Hf2CrN3 (space group C2/m) (C2/m order) was studied in PBE, where its magnetization M equals 0.19 μB/atom.

Within r2SCAN, CrNbN2 (space group R-3m) (at a pressure of 5 GPa) (remark: doubtful: it relaxed to a cell whose proportions differ from the given one's by over 8%) is found to have a magnetization M of 0.60 μB/atom.

Mn3Sn (space group I4/mmm) was studied in PBEsol, where its magnetization M equals 0.24 μB/atom.

Mg3Fe2Ga (space group Fd-3m) was studied in PBE, where its magnetization M equals 0.73 μB/atom.

RbNiCl3 (space group P63/mmc) (-3% biaxial strain in the (0001) plane) was studied in PBEsol, where its magnetization M equals 0.40 μB/atom.

TiV2NbO8 (space group Pm) was studied in rVV10+U, where its magnetization M equals 0.24 μB/atom.

W2MnFe (space group P4/mmm) (at the lattice parameters of V2MnFe) was studied in PBE, where its magnetization M equals 0.45 μB/atom.

Ni20B6Sn3 (space group Fm-3m) (-3% [111] uniaxial strain) was studied in PBEsol (remark: doubtful), where its magnetization M equals 0.00 μB/atom.